{"formula": "reaction Al(N(CH3)2)2(acac)* → Al(N(CH3)2)(acac)* + N(CH3)2* on Al-terminated Ni2Al3(10-11)", "case": "acac: acetylacetonate", "xc": "optB88-vdW//rev-vdW-DF2", "remark": "the same calculation in rev-vdW-DF2 missed its lab check", "transition-state energy relative to the adsorbed reactant [eV]": 0.53, "energy of the activated complex relative to the reactant in the gas phase [eV]": -3.20}
{"formula": "reaction Ru(EtCp)2* → Ru(EtCp)* + (EtCp)* on Ru(0001) precovered with 3.8 CO per nm²", "case": "1.59 nm² surface supercell", "xc": "rev-vdW-DF2", "remark": "this method missed its lab check on clean surfaces' barriers; the saddle is mainly another motion than the bond's breaking", "transition-state energy relative to the adsorbed reactant [eV]": 1.27}
{"formula": "the reaction Ta((CH3)3CN)(HN(CH3)2)(NH)* → Ta((CH3)3CN)(NH)* + HN(CH3)2* on N-terminated ε-TaN(10-11)", "xc": "r²SCAN+rVV10//rev-vdW-DF2", "remark": "the same calculation in rev-vdW-DF2 missed its lab check; the saddle is mainly another motion than the bond's breaking", "transition-state energy relative to the adsorbed reactant [eV]": 1.51}
{"formula": "reaction NH* → H* + N* on Al/Co-terminated CoAl(110) precovered with 6.6 AlCl per nm²", "case": "0.91 nm² surface supercell", "xc": "rev-vdW-DF2", "remark": "this method missed its lab check on clean surfaces' barriers; the barrier may be too high, as the path starts above the reactants' lowest state; the layer rearranges into a higher form than its reference, and a lower one may exist", "transition-state energy relative to the adsorbed reactant [eV]": 1.79, "reverse barrier referenced to the products adsorbed separately [eV]": 1.70, "change in transition-state energy from the clean surface, with both energies relative to the gas [eV]": 0.72}
{"formula": "reaction Al(C2H5)2(dmap)* → Al(C2H5)(dmap)* + C2H5* on Al-terminated θ-CuAl2(001)", "case": "dmap: 1-dimethylamino-2-propoxide", "xc": "optB88-vdW//rev-vdW-DF2", "remark": "the same calculation in rev-vdW-DF2 missed its lab check", "transition-state energy relative to the adsorbed reactant [eV]": 0.50, "energy of the activated complex relative to the reactant in the gas phase [eV]": -1.43}
{"formula": "the reaction Ti(N(CH3)2)3Cp(NH)* → Ti(N(CH3)2)3(Cp)* + NH* on N/Ti-terminated TiN(100)", "xc": "rev-vdW-DF2", "remark": "this method missed its lab check; a much lower path may exist", "transition-state energy relative to the adsorbed reactant [eV]": 1.96}
{"formula": "reaction Ni(CH3CH(CH3)NC(CH3)NC(CH3)CH3)(iPr-amd)* → Ni(iPr-amd)* + CH3CH(CH3)NC(CH3)NC(CH3)CH3* on Al-terminated NiAl(100)", "case": "iPr-amd: N,N'-diisopropylacetamidinate", "xc": "rev-vdW-DF2", "remark": "this method missed its lab check; only an estimate, as no saddle converged", "transition-state energy relative to the adsorbed reactant [eV]": 0.62}
{"formula": "reaction Ni(CH2CHCH2)(Cp)* → Ni(CH2CHCH)(Cp)* + H* on Ni-terminated δ-Ni2Si(100) (axes b < a < c) precovered with 2.9 N(CH3)2 per nm²", "case": "1.05 nm² surface supercell", "xc": "r²SCAN+rVV10//rev-vdW-DF2", "remark": "the same calculation in rev-vdW-DF2 missed its lab check on clean surfaces' barriers; the layer rearranges into a higher form than its reference, and a lower one may exist; an adsorbate's ring lies on the surface, and has nearly left its metal; the surface itself rearranges", "transition-state energy relative to the adsorbed reactant [eV]": 0.74}
{"formula": "MoOCl4* → MoOCl3* + Cl* on O-precovered, Si-terminated Mo3Si(110) (14.8 O/nm²)", "case": "1.35 nm² surface supercell", "xc": "rev-vdW-DF2", "remark": "this method missed its lab check on clean surfaces' barriers; the surface itself rearranges; an adsorbed state may be short-lived; only a state on top of the layer, and a chemisorbed one may have been missed; it may split as it lands; the layer has a lower arrangement that the search missed; the layer rearranges into a higher form than its reference, and a lower one may exist", "transition-state energy relative to the adsorbed reactant [eV]": 0.67}
{"formula": "the reaction SiH(CH3)3* → SiH(CH3)2* + CH3* on Cu(111)", "xc": "RPBE//rev-vdW-DF2", "remark": "a lower path, on which other bonds change too, may exist; only an estimate, as no saddle converged; the reactant is unbound in this method, so this means little", "transition-state energy relative to the adsorbed reactant [eV]": 1.68}
{"formula": "dissociation of adsorbed TaCl into adsorbed Ta and Cl on the Al-terminated Al3Ta(110) surface precovered with 8.6 C per nm²", "case": "1.4 nm² surface supercell", "xc": "optB88-vdW//rev-vdW-DF2", "remark": "the same calculation in rev-vdW-DF2 missed its lab check on clean surfaces' barriers; the surface itself rearranges; the layer has a lower arrangement that the search missed; the saddle has no imaginary mode on a rigid slab; may include a further rebuilding of the surface", "transition-state energy relative to the adsorbed reactant [eV]": 0.82}
{"formula": "the reaction Ti(CH3)2Cp2* → Ti(CH3)2(Cp)* + (Cp)* on Si-terminated C49-TiSi2(021) (axes a < c < b)", "xc": "r²SCAN+rVV10//rev-vdW-DF2", "remark": "the same calculation in rev-vdW-DF2 missed its lab check; the path may rise further; the barrier may be far too high, as the path may not begin at the reactant's lowest pose; only an estimate, as no saddle converged", "transition-state energy relative to the adsorbed reactant [eV]": 1.53, "energy of the activated complex relative to the reactant in the gas phase [eV]": 0.11}
{"formula": "Si2H6* ⟶ SiH3SiH2* + H* on a 8.9 nm⁻² Cl-precovered, Si-terminated IrSi(011) surface (b < a < c)", "case": "1.57 nm² surface supercell", "xc": "rev-vdW-DF2", "remark": "this method missed its lab check on clean surfaces' barriers", "transition-state energy relative to the adsorbed reactant [eV]": 0.64, "reverse barrier referenced to the products adsorbed separately [eV]": 2.23, "energy of the activated complex relative to the reactant in the gas phase [eV]": 0.33}
{"formula": "the reaction CHCC(O)CHCHCC* → CCCHCHCO* + CHC* on Rh(100)", "xc": "RPBE//rev-vdW-DF2", "transition-state energy relative to the adsorbed reactant [eV]": 0.80}
{"formula": "*CH2NH2 → *CHNH2 + *H on Mo5Si3(110) (Si-terminated)", "xc": "r²SCAN+rVV10//rev-vdW-DF2", "remark": "the same calculation in rev-vdW-DF2 missed its lab check", "transition-state energy relative to the adsorbed reactant [eV]": 0.89}
{"formula": "step in which adsorbed cyclo[CH(SiCl3)CHCHCHCH] gives up Cl to the Mo/Si-terminated MoSi2(110) surface of tetragonal MoSi2, leaving cyclo[CH(SiCl2)CHCHCHCH]*", "xc": "rev-vdW-DF2", "remark": "this method missed its lab check; the barrier may be far too high, as the path may not begin at the reactant's lowest pose; DFT didn't follow the whole path; the saddle is mainly another motion than the bond's breaking", "transition-state energy relative to the adsorbed reactant [eV]": 0.40, "energy of the activated complex relative to the reactant in the gas phase [eV]": -1.42}